Simulation summary

Cr8N (P42/mnm) was studied in r²SCAN (remark: doubtful: the cells may be in different spin or electronic states, so their differences needn't come from the stated change), where its near-Fermi-level density of states (DOS, window half-width ≈ 0.4 eV) equals 0.878 states/eV per atom. Vanadium incorporated on the molybdenum sublattice (14-fold site) in Mo<sub>3</sub>Ta<sub>2</sub> (I4/mmm) (1 in every 15 substituted) was studied in r²SCAN, where its cell length a equals 3.193 Å, its c lattice constant equals 16.05 Å, its average of the 14 shortest interatomic distances from the doping site equals 2.937 Å and its relative change in mean atomic volume equals -0.556 %.